First-principles data

CH3 adsorbed on Ir(211) with a precoverage of 1.8 CH2CHCH2 nm⁻², supercell area of 1.09 nm² by rev-vdW-DF2 (remark: this method missed its lab check on clean surfaces) -> E_ads (negative if bound) -2.56 eV, adsorption energy penalty vs. the clean surface (positive = weaker binding) 0.15 eV
interstitial O near the interface of Al2O3 on Si(001), 5.2 Å into the amorphous Al2O3 from interface 2, the lower (001) face of Si against Al2O3, bonded to 2 Al + 1 O at charge 0, bonded to 3 Al at charge -2, Fermi level at the VBM of Si, against O2 molecules by DFT-r2SCAN (remark: one site in one model; its depth differs with its charge; not checked against measurements) -> defect formation energy in charge state -2 -2.39 eV
In DB (neighbors: 2 P, 1 O) near the Al2O3/InP(001) interface (In-terminated InP), 0.4 Å into the InP from interface 2, the lower cation-terminated (001) face of InP against Al2O3, total charge 0, reaction: In-H + H′2 → In-H′ + HH′ by r2SCAN+rVV10 (remark: one path at one site in one model; the products have a lower arrangement; not checked against measurements) -> relative energy of the final state (zero = neutral passivated site alone + H2 gas) 0.20 eV
interstitial O near the a-Al2O3/a-InGa3Zn2O8 interface, on the a-InGa3Zn2O8 side, 0.2 Å from interface 1, bonds: 1 O at charge +2, 2 Ga and 2 Zn at charge -2 by DFT-HSE06 (remark: one site in one model; a metastable level; its depth differs with its charge; this method missed its lab check; includes rebonding) -> vertical charge transition level above the VBM of amorphous InGa3Zn2O8 (charge -1 → -2) 3.32 eV, relaxation energy after the vertical transition from charge -1 to -2 1.61 eV, vertical charge transition level above the VBM of amorphous InGa3Zn2O8 (charge -2 → -1) 0.47 eV, relaxation energy after the vertical transition from charge -2 to -1 1.24 eV, mass-weighted distortion ΔQ (-1/-2) 8.8 amu^½ Å
single Fe atom adsorbed on Rh(110) by DFT-PBEsol (remark: the same calculation in r2SCAN+rVV10 missed its lab check on metal adatoms) -> E_b of the adatom relative to the free atom (negative = bound) -5.437 eV
hydroxylated monoclinic ZrO2(-111), with 4.5 bridging OH per nm², C atom (bonded to H, N and C, and to Zr of the surface) of intact adsorbed pyrrole, coverage 0.75 per nm² by HSE06 ΔSCF on r2SCAN+rVV10 geometries (remark: not checked against measurements) -> core-level C 1s binding-energy shift (relative to C bonded to H, N and C in gaseous pyrrole) -0.99 eV
wurtzite AlN, H_i-Mg_Al complex, charge -1, spin 1/2, about Cs symmetry, nucleus: H with 3 Al at 1.97 to 2.06 Å and 3 N at 2.07 to 2.14 Å, part of the defect and with the most spin by DFT-HSE06 (remark: this charge is never the stable one) -> ¹H principal hyperfine coupling constant (smallest in magnitude) 1110 MHz, middle principal ¹H HFC value by magnitude 1112 MHz, largest-magnitude principal value of the ¹H hyperfine tensor 1115 MHz
bare (010) facet of the β polymorph of Ga2O3, ordered monolayer of the amine C8H19N (R-NH2 → RNH2*, R = octyl), 4.37 molecules per square nanometre, with 3 in the computational cell by rev-vdW-DF2 (remark: this kind of calculation missed its lab check; such tilts were far too large; includes a rearrangement of the surface) -> mean θ_tilt (tail axis to surface normal) 37.3 °
the reaction C2H5* → CH3CH* + H* on Al-terminated D023-ZrAl3(110) by r2SCAN+rVV10//rev-vdW-DF2 (remark: the same calculation in rev-vdW-DF2 missed its lab check) -> E_a from the adsorbed reactant 1.25 eV
rocksalt-structured ZnO with 8.33% of its cation sites taken by Li and 8.33% by B, 0 GPa, Zn40Li4B4O48 quasirandom supercell, single configuration by HSE06 on r2SCAN+rVV10 geometries (remark: the same calculation in r2SCAN+rVV10 missed its lab check) -> energy difference from the wurtzite phase, E − E_wurtzite 221.1 meV per formula unit
diamond (C), Mg_C-Ge_C complex, total spin moment of 1 μB in the -1 charge state and 0 μB in the -2 charge state by DFT-HSE06 (remark: it has rearranged away from the named sites; the pair isn't bound at some charges) -> total mass-weighted distortion ΔQ (-1/-2) 0.92 amu^½ Å, maximum atomic displacement between charge states -1 and -2 0.11 Å
HfZrO4 (Pc), N on O's site next to Sc on Hf's site, polar orthorhombic phase, Hf and Zr in alternate (001) planes, charge +3, at a 3-fold site of O, C1 symmetry by PBEsol at r2SCAN's lattice -> average N–O bond length over 2 bonds to the defect N 1.358 Å
zinc-blende ZnSe, Ag_i defect by r2SCAN with HSE06 band edges (remark: a lower state may be missing) -> maximum stable charge state 1 e, lowest stable charge state 0.00 e
hydroxylated anatase TiO2 (001) facet with 4.7 singly coordinated OH groups per nm², C atom (in C7H11NTi; bonded to H, 2 C and Ti; one of 5 alike) of the adsorbed product of the step O-H* + O-Ti(C5H5)(NMe2)2* → (O)2Ti(C5H5)(NMe2)* + HNMe2 (earlier: TiCp(NMe2)3 binds at O-H and loses NMe2 as HNMe2), surface coverage 0.78 nm⁻² by HSE06 ΔSCF on r2SCAN+rVV10 geometries (remark: its lab check passed, but had no case like this; the real surface's full reconstruction is left out; the product may have lower forms) -> C 1s BE (vs. E_vac of the adsorbate-free surface, one-point calibration to experiment) 289.90 eV
reaction Ni(dmap)2* → Ni(CH3N(CH3)CHCH(CH3)O)(dmap)* + H* on Ni/Si-terminated NiSi(111) precovered with 5.2 Cl per nm², 1.54 nm² cell, dmap: 1-dimethylamino-2-propoxide by harmonic transition-state theory on r2SCAN+rVV10//rev-vdW-DF2 (remark: the same calculation in rev-vdW-DF2 missed its lab check on clean surfaces' barriers; the layer rearranges into a higher form than its reference, and a lower one may exist; the search may have missed a lower arrangement of the layer; may be too fast, as any rise to the separated fragments isn't counted) -> decadic logarithm of the forward rate coefficient in s⁻¹ at 200 °C 0.8, decadic logarithm of the forward rate coefficient in s⁻¹ at 300 °C 3.0, decadic logarithm of the forward rate coefficient in s⁻¹ at 400 °C 4.5, log10 of the unblocked reaction probability per gas-surface encounter at 300 °C (no blocking by the layer) 0.0
amorphous Ga-Zn mixed oxide with a molar Ga-to-Zn ratio of 1:5, O atom (of those within 4 Å) whose 1s level changes most at an O vacancy (charge +2) by r2SCAN with a full core hole (remark: such values missed their lab check; a learned potential made the glass; some sites include a lasting rearrangement of the glass) -> mean O K-edge XAS centroid shift over 29 sites, relative to the same atom in the defect-free structure 0.03 eV, O K-edge XANES centroid shift vs. the same atom without the defect (min of 29 sites) -0.26 eV, shift in the centre of gravity of the O K-edge absorption with respect to the same atom in the absence of the defect, maximum across 29 sites 0.47 eV, site-to-site variation in the centroid shift of the oxygen K-edge absorption spectrum (1σ, 29 sites) 0.20 eV, change in centroid energy of an atom's O K-edge absorption on introducing the defect, averaged over the 5 sites with a first coordination shell of 1 Ga and 2 Zn 0.13 eV, change in centroid energy of an atom's O K-edge absorption on introducing the defect, averaged over the 12 sites with a first coordination shell of 1 Ga and 3 Zn 0.02 eV